| formula | system | functional | remark | result |
|---|---|---|---|---|
| OH-terminated α-cristobalite SiO₂(101) with 4.9 single Si-OH groups per nm² | band of the antisymmetric C-H stretch of CH3 bonded to N (the 2nd highest in wavenumber of 3 such; one mode per cell) at the reacting site after the step O-H* + Mo(NtBu)2(NMe2)2 → O-Mo(NtBu)2(NMe2)* + HNMe2, cell covering 1.6 square nanometres | DFT-PBEsol | the product may have lower forms | avg. bond length (stretching bonds) 1.103 Å |
| bare Si(100), with buckled dimers (p(2×2)) | band of the antisymmetric C-H stretch of CH2 bonded to C and N (the higher in wavenumber of 2 such; one mode per cell) at the reacting site after the step Hf(NEtMe)4 → Hf(NEtMe)3* + NEtMe*, 1.2 nm² cell | r2SCAN+rVV10 | the product may have lower forms | avg. bond length (stretching bonds) 1.097 Å; longitudinal Cartesian force constant between the bonded atoms 28.4 eV/Å² |